At the DFT-HSE06 level, Hg3AuAs2Cl (R-3m) shows a calculated least direct gap of 1.75 eV.
At the DFT-HSE06 level, HfTl2F6 (Fm-3m) shows a calculated least direct gap of 6.03 eV.
At the DFT-HSE06 level, Cd3LiRbS4 (Cm) shows a calculated least direct gap of 2.62 eV.
According to DFT-HSE06, Cs2MgPdF6 (I4/mmm) has a calculated least direct gap of 3.87 eV.
According to DFT-HSE06, Bi2ZnTiO6 (I4mm) has a calculated least direct gap of 3.78 eV.
At the DFT-r2SCAN level, Tb2O2S (P-3m1) (remark: 4f levels left out) shows a calculated least direct gap of 3.74 eV.
According to DFT-PBE, Mn2NiMgO6 (R3) has a calculated least direct gap of 1.20 eV.
According to DFT-HSE06, MoLuN3 (R3c) has a calculated least direct gap of 2.37 eV.
At the DFT-r2SCAN level, Sr2ScP2Cl (P-3m1) (no spin) shows a calculated least direct gap of 1.59 eV.
At the DFT-HSE06 level, Sm2NiIrO6 (P21/c) (remark: 4f levels left out) shows a calculated least direct gap of 1.27 eV.
According to DFT-HSE06, NbMgNa3O5 (P2/c) has a calculated least direct gap of 4.51 eV.
According to DFT-HSE06, SnTl4Se3S (P-1) has a calculated least direct gap of 1.79 eV.
According to DFT-HSE06, cubic dirubidium sulfide has a calculated least direct gap of 3.30 eV.
At the DFT-HSE06 level, Yb4SrO5 (R-3m) shows a calculated least direct gap of 0.61 eV.
At the DFT-PBE level, Cu3Sm3Sb4 (I-43d) (remark: 4f levels left out) shows a calculated least direct gap of 0.35 eV.
At the DFT-HSE06 level, ScCl3 (scandium trichloride) (R-3) shows a calculated least direct gap of 5.37 eV.
At the PBE0 level, CdKRb2F5 (P4/mmm) shows a calculated least direct gap of 7.27 eV and a density of 3.78 g/cm³.
At the DFT-HSE06 level, LuTaO4 (P21) shows a calculated least direct gap of 5.42 eV, a density of 10.36 g/cm³ and an energy above competing phases of 67 meV/atom. Measurements on LuTaO4 (phase not stated) find a density of 9.75 g/cm³.
According to DFT-HSE06, CrGeO4 (I4_1/a) has a calculated least direct gap of 1.68 eV and a density of 5.63 g/cm³.
According to DFT-HSE06, ordered Hf0.5Ti0.5O2 (P2/c) has a calculated least direct gap of 4.98 eV.
According to DFT-HSE06, KF3 (R-3m) has a calculated least direct gap of 4.64 eV and a density of 1.83 g/cm³.
At the DFT-HSE06 level, GaPdTa (F-43m) shows a calculated least direct gap of 0.83 eV.
At the r²SCAN+U+rVV10 level, FeNaK3Cl6 (C2) shows a calculated least direct gap of 3.06 eV.
At the DFT-r2SCAN level, Tl2KCsF6 (F-43m) (spin-paired calculation) shows a calculated least direct gap of 2.93 eV.
At the DFT-HSE06 level, KAsF4 (P21) shows a calculated least direct gap of 6.40 eV.
According to DFT-HSE06, Cs2TcI5 (P4/mmm) has a calculated least direct gap of 1.40 eV.
At the DFT-HSE06 level, Ca2TeCl2 (R-3m) shows a calculated least direct gap of 3.84 eV.
At the DFT-HSE06 level, Ba4SbI5 (Cmmm) shows a calculated least direct gap of 1.59 eV.
According to DFT-HSE06, Mg5S3Cl4 (C2/m) has a calculated least direct gap of 4.97 eV.
At the DFT-HSE06 level, VMnO3 (P-1) shows a calculated least direct gap of 2.08 eV.
According to DFT-HSE06, Hg2Sr2Te3F2 (I-4m2) has a calculated least direct gap of 1.28 eV.
According to DFT-HSE06, Pt2SeBr2 (I4_1/amd) has a calculated least direct gap of 2.42 eV.